Computed values

crystal, space group, functional, ρ [g cm⁻³], decomposition energy (negative if stable) [meV atom⁻¹], E_coh [eV atom⁻¹]
Cu3Si3B2, #2, r²SCAN, 4.83, 127, 4.68